[MACE-MPA-0 (machine-learned potential)] BAlPSb (space group P3m1): lowest optical phonon at the zone centre (negative if imaginary) = 100.9 cm⁻¹